1. tetragonal ZrO2:La,Ta (P42/nmc, 6.25% La and 6.25% Ta relative to all cations), polar-phase (001) in-plane lattice, ε_∥ = +2%, this phase in its lowest-energy epitaxial orientation, single quasirandom Zr28La2Ta2O64 supercell: r2SCAN+rVV10 (remark: the tetragonal cell is distorted, and is tetragonal only on average) mean bond length of tantalum atoms 1.962 Å